Calculated properties

ordered In0.25Al0.75As (space group P-43m, No. 215), molybdenum substituting for indium (MoIn), ordered phase of the alloy; HSE; Mo–As nearest-neighbour bond length for charge +1 2.48 angstrom; Mo off-site displacement, q = +1 0.02 angstrom; Mo–As nearest-neighbour bond length for charge 0 2.52 angstrom; Mo off-site displacement, q = 0 0.09 angstrom